Crystal  Case  Theory  Remark  Oxygen-17 quadrupolar coupling C_Q [MHz]
non-crystalline InGaZnO₄ formed by cooling at 270 kelvin per picosecond  O atom (bonded to 1 In and 2 Ga; 3.95 Å from the defect) at an O vacancy (charge 0; the missing O was bonded to 1 In and 2 Zn; nearest metals Zn at 1.7 Å, Zn at 1.7 Å, In at 2.5 Å, Ga at 3.6 Å and Zn at 3.6 Å)  LAK on r2SCAN geometries  such values missed their lab check; a learned potential made the glass  3.57